DFT results

| crystal | system | method | Bader charge of Pt (ground state) [e] | Bader charge of Pt (with the core hole, counting its charge) [e] |
|---|---|---|---|---|
| uncovered (111) face of platinum | surface Pt atom (bonded to 9 Pt, and to Cl of the adsorbate; level with the adsorbate-free surface's top heavy atom; one of 3 alike) beside adsorbed atomic Cl, 0.94 nm⁻² coverage | r²SCAN on r²SCAN+rVV10 geometries | 0.05 | 0.09 |